{"formula": "TlHgInBrCl5", "sg": "No. 1", "xc": "PBEsol", "conduction-band effective mass [m₀]": 0.67}
{"formula": "NbSe2Cl2", "sg": "No. 2", "case": "sheet, 2-layer", "xc": "HSE12", "conduction-band effective mass [m₀]": 3.24}
{"formula": "Hg2SrZnO4", "sg": "No. 10", "xc": "r2SCAN+D3(BJ)", "conduction-band effective mass [m₀]": 0.49}
{"formula": "MnPdO4", "sg": "C2/m", "xc": "rVV10", "remark": "not the ground state; doubtful", "conduction-band effective mass [m₀]": 2.22}
{"formula": "InTaOBr4", "sg": "C2", "case": "sheet, 1 layer", "xc": "HSEsol+SOC", "conduction-band effective mass [m₀]": 0.47}
{"formula": "Pd3PtO2Cl4", "sg": "No. 12", "xc": "r2SCAN", "remark": "doubtful", "conduction-band effective mass [m₀]": 1.33}
{"formula": "CuAlSeS", "sg": "No. 9", "xc": "MS2", "conduction-band effective mass [m₀]": 0.19}
{"formula": "SeS7", "sg": "P1", "xc": "HSE06+D3(BJ)", "conduction-band effective mass [m₀]": 0.70}
{"formula": "Rb2CaZn2SeS3", "sg": "No. 8", "xc": "r2SCAN+D4", "conduction-band effective mass [m₀]": 0.29}
{"formula": "ZnCdGe2P2As2", "sg": "No. 5", "xc": "mTASK", "conduction-band effective mass [m₀]": 0.21}
{"formula": "CdBeHg2Te4", "sg": "I-42m", "xc": "r2SCAN", "conduction-band effective mass [m₀]": 0.07}
{"formula": "Na4In3RhSe8", "sg": "R-3m", "xc": "PBEsol", "conduction-band effective mass [m₀]": 0.37}
{"formula": "NbVO5", "sg": "Pmn21", "xc": "rVV10", "conduction-band effective mass [m₀]": 1.55}
{"formula": "Cs2AuH5", "sg": "No. 107", "xc": "TASK", "conduction-band effective mass [m₀]": 0.96}
{"formula": "Hg3Zn2Te5", "sg": "No. 44", "xc": "HSE12", "conduction-band effective mass [m₀]": 0.06}
{"formula": "CaS2C2O6F6", "sg": "No. 148", "xc": "rVV10", "conduction-band effective mass [m₀]": 0.91}
{"formula": "P4Se3S3", "sg": "No. 4", "xc": "rev-vdW-DF2", "remark": "doubtful: it relaxed to a cell whose proportions differ from the given one's by over 8%", "conduction-band effective mass [m₀]": 0.98}
{"formula": "CsRbBr2F12", "sg": "No. 166", "xc": "r2SCAN", "remark": "doubtful", "conduction-band effective mass [m₀]": 3.16}
{"formula": "ThOPo", "sg": "No. 129", "xc": "rVV10", "conduction-band effective mass [m₀]": 0.47}
{"formula": "Ca2PtO4", "sg": "No. 55", "xc": "r2SCAN+rVV10", "conduction-band effective mass [m₀]": 1.00}
{"formula": "K3CrH6", "sg": "No. 225", "xc": "HLE16", "conduction-band effective mass [m₀]": 0.84}
{"formula": "MgAsP", "sg": "No. 33", "xc": "WC", "conduction-band effective mass [m₀]": 0.48}
{"formula": "Na2Li3SbO5", "sg": "No. 8", "xc": "PBEsol", "conduction-band effective mass [m₀]": 0.45}
{"formula": "SiC", "sg": "No. 160", "xc": "rVV10", "conduction-band effective mass [m₀]": 0.35, "observed": "SiC (phase not stated): electron mass = 0.6 m_e"}